Computed values

Formula, Case, Theory, Remark, Result
interstitial F in amorphous In-Zn-O with an In/Zn atomic ratio of 2/1, "site where it relaxes to a fluoride ion in the -1 charge state, F coordinated to two Zn (1.98, 1.98 Å) and one In (2.46 Å), Fermi level at the CBM, referenced to ½F2", HSE06 (relaxed in HSE06), a learned potential made the glass; not checked against measurements; one site in one model, formation energy at charge -1 -2.68 eV
CHCHCCCHCHC adsorbed on Ir(211), -, rev-vdW-DF2, this method missed its lab check, formation energy w.r.t. CH4(g) + H2(g) 6.59 eV
TaH3(cyclo[CCHCHCHCH])Cp adsorbed on Si-terminated TaSi2(10-12), -, optB88-vdW//rev-vdW-DF2, the same calculation in rev-vdW-DF2 missed its lab check, "formation energy (reference species: Ta(s), CH4(g), H2(g)) 9.21 eV"
atomic H adsorbed on Ru(0001), -, r²SCAN+rVV10//rev-vdW-DF2, the same calculation in rev-vdW-DF2 missed its lab check, E_f [reference species: H2(g)] -0.73 eV